First-principles data

Calculations on Al on Sn's site in rutile SnO2 in P42/mnm (charge -1, no free-carrier scattering, 1e20 defects/cm³, averaged over directions) with r2SCAN + T-matrix and Boltzmann transport (remark: this method missed its lab check on dopants that give free carriers; the defect's scattering is probably a little low) yield a lattice thermal conductivity at 200 K of 59.3 W/(m K), a lattice thermal conductivity at 400 K of 28.6 W/(m K) and a lattice thermal conductivity at 600 K of 18.8 W/(m K).
Calculations on Al_Si in 4H-SiC in P63mc (4H phase, 1×10²⁰ cm⁻³ defects on Si h sites, charge state -1, without free-carrier scattering, orientationally averaged) with r2SCAN + T-matrix and Boltzmann transport (remark: this method missed its lab check on dopants that give free carriers; the defect's scattering is probably a little low) yield a lattice thermal conductivity at 200 K of 807 W/(m K), a lattice thermal conductivity at 400 K of 249 W/(m K) and a lattice thermal conductivity at 600 K of 147 W/(m K).
With PBEsol (partly with r2SCAN force constants) + T-matrix and Boltzmann transport, we obtain for N_i in Si (defect charge +1, concentration 1e20 cm⁻³, carrier-phonon scattering not included) (remark: the same calculation in r2SCAN missed its lab check on dopants that give free carriers; from a small supercell, whose images affect the defect strongly; rough, as an atom is too loosely held to be harmonic) a lattice thermal conductivity at 200 K of 78.6 W/(m K), a lattice thermal conductivity at 400 K of 44.8 W/(m K) and a lattice thermal conductivity at 600 K of 32.1 W/(m K).
With HSE06 (partly with r2SCAN force constants) + T-matrix and Boltzmann transport, we obtain for Ge_Be in wurtzite BeO (uncharged defects at 1E20/cm3, mean over crystal directions) (remark: the same calculation in r2SCAN missed its lab check) a lattice thermal conductivity at 200 K of 139 W/(m K), a lattice thermal conductivity at 400 K of 112 W/(m K) and a lattice thermal conductivity at 600 K of 86.7 W/(m K).
Calculations on C_Ge in zinc-blende GeSi (modeled as ordered, uncharged defects at 1E20/cm³) with HSE06 (partly with r2SCAN force constants) + T-matrix and Boltzmann transport (remark: the same calculation in r2SCAN missed its lab check; the real, disordered material conducts heat much less well) yield a lattice thermal conductivity at 200 K of 110 W/(m K), a lattice thermal conductivity at 400 K of 60.5 W/(m K) and a lattice thermal conductivity at 600 K of 43.3 W/(m K).
Calculations on As on B's site in zinc-blende BP in F-43m (charge +1, 1 unpaired electron, no free-carrier scattering, 1e20 defects/cm³) with HSE06 (partly with r2SCAN force constants) + T-matrix and Boltzmann transport (remark: the same calculation in r2SCAN missed its lab check on dopants that give free carriers; leaves out scattering by the defect's spin or reorientation; from a small supercell, whose images affect the defect strongly) yield a lattice thermal conductivity at 200 K of 242 W/(m K), a lattice thermal conductivity at 400 K of 126 W/(m K) and a lattice thermal conductivity at 600 K of 91.9 W/(m K).
Calculations on Fe_i in bixbyite In2O3 in Ia-3 (charge state +3, 5 unpaired electrons, free-carrier scattering neglected, defect concentration 1 × 10²⁰ cm⁻³) with HSE06 (partly with r2SCAN force constants) + T-matrix and Boltzmann transport (remark: the same calculation in r2SCAN missed its lab check on dopants that give free carriers; the defect's scattering is probably a little low; leaves out scattering by the defect's spin or reorientation) yield a lattice thermal conductivity at 200 K of 9.20 W/(m K), a lattice thermal conductivity at 400 K of 5.71 W/(m K) and a lattice thermal conductivity at 600 K of 4.41 W/(m K).
Calculations on Cr_B in BN in F-43m (charge state +1, 2 unpaired electrons, free-carrier scattering neglected, defect concentration 1 × 10²⁰ cm⁻³) with HSE06 (partly with r2SCAN force constants) + T-matrix and Boltzmann transport (remark: the same calculation in r2SCAN missed its lab check on dopants that give free carriers; the defect's scattering is probably a little low; leaves out scattering by the defect's spin or reorientation; from a small supercell, whose images affect the defect strongly) yield a lattice thermal conductivity at 200 K of 589 W/(m K), a lattice thermal conductivity at 400 K of 336 W/(m K) and a lattice thermal conductivity at 600 K of 285 W/(m K).